Computed values

[PET-MAD-S 1.6 (machine-learned potential)] Sc₈P₃Te₃S [R3̄m], neutral Te-on-Sc antisite defect (5-fold site), 30-atom cell, from the pure elements: formation energy E_f = -1.19 eV